DFT results

Calculations on Zr2CoNiSi2 (space group C2/m) (+1.5% uniaxial strain along [100], other dimensions held) with r2SCAN+SOC yield a density of states within about 0.2 eV of the Fermi energy of 0.546 states/eV per atom.
With SCAN, we obtain for MgPb$_{2}$NSb (space group No. 123) a density of states within about 0.2 eV of the Fermi energy of 0.344 states/eV per atom.